First-principles data

crystal; case; method; remark; result
conversion of adsorbed ScCl3 and adsorbed AlI2 into adsorbed AlClI2 and adsorbed ScCl2 on Al/Sc-terminated Al3Sc(111); -; harmonic transition-state theory on optB88-vdW//rev-vdW-DF2; "the same calculation in rev-vdW-DF2 missed its lab check on barriers; the barrier may be too low, as DFT didn't follow the whole path"; "common logarithm of the rate constant of the forward reaction in s⁻¹ per site, at 200 °C and unit coverages 5.9; common logarithm of the rate constant of the forward reaction in s⁻¹ per site, at 300 °C and unit coverages 7.3; common logarithm of the rate constant of the forward reaction in s⁻¹ per site, at 400 °C and unit coverages 8.2; log10 kb (s⁻¹ per site, unit coverages) at 300 °C 13.1"
dissociation of adsorbed SiH3SiH2 into adsorbed SiH3 and SiH2 on the Si-terminated Mo3Si(110) surface; -; harmonic transition-state theory on RPBE//rev-vdW-DF2; an adsorbate has partly split; "log10 of the forward rate coefficient in s⁻¹ at 200 °C 8.6; log10 of the forward rate coefficient in s⁻¹ at 300 °C 9.4; log10 of the forward rate coefficient in s⁻¹ at 400 °C 9.9"
breakdown of CCO already adsorbed on ruthenium (0001) into CO* and adsorbed C; -; harmonic transition-state theory on RPBE//rev-vdW-DF2; -; "log10 of the forward rate coefficient in s⁻¹ at 200 °C 8.4; log10 of the forward rate coefficient in s⁻¹ at 300 °C 9.1; log10 of the forward rate coefficient in s⁻¹ at 400 °C 9.6; log10 kb (s⁻¹ per site, unit coverages) at 300 °C 3.6"
dissociation of adsorbed BH3 into adsorbed BH2 and H on Cl-precovered Rh(111) (4.0 Cl atoms per nm²); supercell area of 1.01 nm²; harmonic transition-state theory on RPBE//rev-vdW-DF2; -; "log10 of the forward rate coefficient in s⁻¹ at 200 °C 12.7; log10 of the forward rate coefficient in s⁻¹ at 300 °C 12.9; log10 of the forward rate coefficient in s⁻¹ at 400 °C 13.0; log10 kb (s⁻¹ per site, unit coverages) at 300 °C 12.2"